Crystal, Symmetry, Theory, E_form [eV atom⁻¹]
Mg2Be2ZnTe5, R3m, r2SCAN meta-GGA, -0.34